Calculated properties

According to PBEsol, Si: the Si(001) surface with 1 Ge and 3 O added, and 1 Si removed, structure 2daaf0 has an energy from the start of -0.86 eV.